DFT results

According to DFT (r2SCAN), the Ni adatom on Si-terminated fluorite NiSi2(311) (bulk-truncated surface, most stable termination) (remark: this method missed its lab check on pure metals' adatoms; its lowest form is Ni on Si's site plus Si adatom; a lower path may exist; a lower form of the defect may exist; this ideal face wouldn't be stable in equilibrium) has a diffusion barrier Em along [0-11] of 0.85 eV, an Em along [0-11] (from the lowest metastable state on the path) of 0.77 eV, an energy difference ΔE (saddle point minus unreconstructed defect) for the [0-11] migration path of 0.76 eV, a migration barrier across [0-11] of 1.75 eV and an energy barrier for migration transverse to [0-11] from the lowest metastable minimum on the path of 1.66 eV.
At the DFT-PBEsol level, interstitial Cu in CuAl [C2/m] (cell with β = 125°) (remark: the same calculation in r2SCAN missed its lab check on diffusion in compounds; the path runs obliquely to this direction) shows a migration barrier along the a axis of 1.56 eV, a total activation enthalpy of diffusion along [100], ΔHf + ΔHm, at stoichiometry and 300 °C of 2.10 eV, an activation energy for migration along [001] of 1.56 eV and a defect formation energy plus migration barrier along the c axis, stoichiometric crystal at 300 °C of 2.10 eV.
According to DFT (r2SCAN), Mn interstitial migration in 4H-SiC [P63mc] (path: the lowest for long-range travel within one plane, charge +2) (remark: not checked against measurements) has a migration barrier Em of 2.37 eV and a migration volume (positive if pressure raises the barrier) of 2.1 Å^3.
According to RPBE, the titanium vacancy on the Si/Ti-terminated (0001) face of Ti5Si3 in the Mn5Si3 structure (bulk-truncated surface, most stable termination) (remark: the same calculation in r2SCAN missed its lab check on pure metals' adatoms; its lowest form is Si vacancy plus Si on Ti's site; uses lower magnetic states in which it wasn't relaxed) has a diffusion barrier Em of 2.22 eV, an Arrhenius activation energy for diffusion (formation + migration), stoichiometric material at 300 °C of 3.86 eV and a migration barrier counted from the lowest metastable state on its path of 2.03 eV.
According to RPBE, the Sc vacancy on the Al/Sc-terminated (100) surface of L1_2 Al3Sc (bulk-truncated surface, most stable termination) (remark: the same calculation in r2SCAN missed its lab check on pure metals' adatoms) has a diffusion barrier Em of 2.17 eV and an Arrhenius activation energy for diffusion (formation + migration), stoichiometric material at 300 °C of 2.65 eV.
According to DFT-PBEsol, the Si adatom on the Ru/Si-terminated (110) surface of CsCl-type RuSi (ideal truncation of the bulk crystal) (remark: the same calculation in r2SCAN missed its lab check on pure metals' adatoms) has a diffusion barrier Em along [001] of 0.48 eV, a diffusion activation energy Q = E_f + Em along [001], stoichiometric crystal at 300 °C of 0.83 eV, a migration barrier across [001] of 0.42 eV and an Ea of diffusion ⊥ [001], formation energy included, stoichiometric crystal at 300 °C of 0.78 eV.
According to DFT (r2SCAN), Cu interstitial migration in hexagonal VN [P-6m2] (remark: not checked against measurements) has a migration energy for three-dimensional diffusion of 2.97 eV and a highest saddle-point energy along the Cu diffusion path relative to bulk Cu of 11.65 eV.
At the DFT-PBEsol level, the Hf vacancy on Al/Hf-terminated CrB-type HfAl(001) (ideal cut) (remark: the same calculation in r2SCAN missed its lab check on pure metals' adatoms; its lowest form is Al vacancy plus Al on Hf's site; this ideal face wouldn't be stable in equilibrium) shows a diffusion barrier Em along [100] of 1.71 eV, a diffusion activation energy Q = E_f + Em along [100], stoichiometric crystal at 300 °C of 2.41 eV and an energy difference ΔE (saddle point minus unreconstructed defect) for the [100] migration path of 1.31 eV.